Calculated properties

Crystal; Space group; Case; Theory; Remark; IP [eV]
Cu1 Ir1 O6 Sr2; I4/m; (100) face, 10.6 Å thick layer; r²SCAN; not the ground state; 5.15
magnesium selenate; I-4; (100) face, 10.8 Å thick layer; HSE; -; 9.78